Calculated properties

Compound, Space group, Case, Functional, Result
tetragonal Au2Zn2In (100), P4/mbm, thickness t = 3.9 Å, r²SCAN+SOC, surface energy γ 0.91 J m-2
rhombohedral MgPbSe2 (11-20), R3m, thickness t = 12.0 Å, PBEsol, electron affinity (EA) 3.25 eV